Within PBEsol, Ba1 Ni1 O2 (No. 63) (+0.8% equibiaxial strain in (100)) (remark: doubtful) is found to have an effective mass of electrons of 1.36 m0. Within SCAN, Ag1 Al1 Se4 Ti1 (No. 82) (in the unit cell of AgAlSnSe$_{4}$) is found to have an effective mass of electrons of 1.03 m0. Within r²SCAN+SOC, Al2 As2 In1 Sb1 (No. 8) (in the unit cell of InAl$_{2}$P$_{2}$Sb) (remark: doubtful) is found to have an effective mass of electrons of 0.33 m0. germanium diselenide (No. 43) ([100]–[010] shear strain: +3.6%) was studied in PBEsol, where its effective mass of electrons equals 1.91 m0. MgGaBSe2STe (P1) was studied in SG4, where its effective mass of electrons equals 0.22 m0. Hg2 Mg1 Pb2 Te5 (No. 44) was studied in TPSS (remark: doubtful), where its effective mass of electrons equals 0.44 m0. C1 F1 N1 (No. 44) (P = 3 GPa) was studied in r²SCAN+D3(BJ), where its effective mass of electrons equals 0.80 m0. Ag2 Rb1 Se2 Tl1 (No. 164) was studied in r2SCAN, where its effective mass of electrons equals 0.08 m0. Within HSE06, Li5NI2 (Immm) (on the lattice of Li5NBr2) is found to have an effective mass of electrons of 0.39 m0. Within AM05, Ca6W2N6O (R-3) (at 6 GPa) is found to have an effective mass of electrons of 1.29 m0. Bi2 Ca1 Li2 Na2 (No. 166) was studied in r2SCAN, where its effective mass of electrons equals 0.09 m0. Within rev-vdW-DF2+SOC, H1 I2 Lu1 (No. 194) is found to have an effective mass of electrons of 0.60 m0.